NbMoS2Se2 [#156], under biaxial strain of +0.8% in the (0001) plane; PBEsol; average DOS within approximately ±0.2 eV of the Fermi level 0.477 states/eV per atom
tantalum oxide (TaO2), two-dimensional structure; LDA; vacuum work function 7.14 eV
intermetallic Ti2PdZn [#123], under biaxial strain of -1% in the (001) plane; PBEsol; average DOS within approximately ±0.2 eV of the Fermi level 1.062 states/eV per atom; ⟨v_F⟩ 2.606 10⁵ m/s; E(ε) − E(0) 1.028 meV per atom; average in-plane stress (tensile positive) -0.905 GPa
hafnium cobalt germanide (Hf4Co7Ge6) [#229], under biaxial strain of -1.5% in the (110) plane; rev-vdW-DF2; average DOS within approximately ±0.4 eV of the Fermi level 0.468 states/eV per atom